First-principles data

Task: estimate the revM11 result for ZnSnSSe (space group P63mc) (-1% biaxial strain in the (0001) plane).
Answer: calculated E_gap 5.3 eV

Q: What does WC give for LaMoN3 (space group Ama2)?
A: The calculated E_gap is 0.8 eV.

Task: estimate the LDA (VWN) result for Ag2F3 (space group R-3c) (started as R-3c).
Answer: calculated E_gap 0.0 eV

Q: What does PBEsol+DMFT give for Pd₆AuCu (space group P4/mmm, #123)?
A: The calculated E_gap is 0.0 eV.

Task: estimate the r2SCAN result for SrZnTi₂N₄ (space group P4mm, #99).
Answer: calculated E_gap 0.5 eV

Task: estimate the DD-r2SCANH result for Li₂SrCaMg₂Si₂N₆ (space group C2, #5).
Answer: calculated E_gap 5.0 eV

Task: estimate the GW (G0W0@r2SCAN) result for Sr₂HgAsSb (space group Cmc2₁, #36).
Answer: calculated E_gap 0.4 eV

Q: What does HSE06+D3(BJ) give for C6H3F3 (space group C2/c) (at 3 GPa)?
A: The calculated E_gap is 5.4 eV.

Task: estimate the r2SCAN result for Mn₂FeAl (space group Fm3̄m, #225) (remark: not the ground state).
Answer: calculated E_gap 0.0 eV

Task: estimate the HSEsol result for MgMnO2 (space group P21/m) (+2.25% shear strain between [100] and [010]).
Answer: calculated E_gap 3.7 eV

Task: estimate the WC result for an ultrathin sheet of AlSe (aluminum monoselenide) (-1% in-plane biaxial strain).
Answer: calculated E_gap 2.0 eV

Q: What does r2SCAN give for Cd2SnSe3S (space group Cm) (Cm order with 50% unlike pairs)?
A: The calculated E_gap is 0.4 eV.

Task: estimate the r2SCAN result for CuAu₃Ag₂In₄Sn₂ (space group Amm2, #38).
Answer: calculated E_gap 0.0 eV

Q: What does PBEsol+U give for Ba3Fe3Si2TaO14 (space group P321) (spins 120° order)?
A: The calculated E_gap is 2.6 eV.

Q: What does r2SCAN give for BaSc2Te4O12 (space group P-1)?
A: The calculated E_gap is 3.9 eV.

Task: estimate the DD-r2SCANH result for PSF₃ (thiophosphoryl trifluoride) (space group Pmn2₁, #31) (at 8 GPa).
Answer: calculated E_gap 8.2 eV

Q: What does HSE06 give for In₂Hf₃N₄ (space group P3̄m1, #164)?
A: The calculated E_gap is 0.0 eV.

In experiments on unstrained LaF3 (P-3c1), the band gap is 10.0 eV (approximate).
Task: estimate the HSE06 result for LaF₃ (lanthanum trifluoride) (space group P6₃/mmc, #194) (uniaxial strain ∥ [0001]: -1%).
Answer: calculated E_gap 9.6 eV

Q: What does HSE06 give for CaIrGaSn (space group Cmc21)?
A: The calculated E_gap is 0.0 eV.

Task: estimate the v2-sregTM result for LuPdAl (space group Pnma, #62).
Answer: calculated E_gap 0.0 eV

Task: estimate the r2SCAN result for BeZn₂Te₃ (space group Cmc2₁, #36).
Answer: calculated E_gap 2.2 eV

Q: What does RS-DDH give for Cs₂NiIClBr₂ (space group Pm, #6) (cell parameters taken from Cs₂PtIClBr₂)?
A: The calculated E_gap is 4.3 eV.

Q: What does r2SCAN+rVV10 give for Zr₂CoNiSb₂ (space group P4̄m2, #115)?
A: The calculated E_gap is 0.0 eV.

Task: estimate the optB86b-vdW result for NbWMoSe₆ (space group Cm, #8).
Answer: calculated E_gap 0.0 eV